monoclinic Ag6O8Re2SeTe [P2_1, monoclinic] by HSEsol -> formation energy from the elements -0.83 eV/atom
Nb4CH3S8 [R3m] by vdW-DF3-opt2 -> formation energy from the elements -0.89 eV/atom
orthorhombic Cs-Rb-Th-Ga compound Cs4RbTh10Ga24 [Pmma, orthorhombic] by r2SCAN+rVV10 -> formation energy from the elements -0.59 eV/atom
cubic cesium barium calcium hydride Cs2BaCaH6 [Fm-3m, cubic] by r2SCAN -> formation energy from the elements -0.46 eV/atom
monoclinic yttrium cadmium fluoride Y2CdF8 [P2_1/c, monoclinic] by r2SCAN -> formation energy from the elements -3.91 eV/atom
trigonal barium platinum antimonide BaPt3Sb2 [P-3m1, trigonal] by r2SCAN -> formation energy from the elements -0.69 eV/atom
cubic cesium lead tungsten oxide Cs2PbW3O12 [P2_13, cubic] by r2SCAN -> formation energy from the elements -2.15 eV/atom
Rb2Na12Sr3Te10 [R-3m] by vdW-DF-cx -> formation energy from the elements -1.04 eV/atom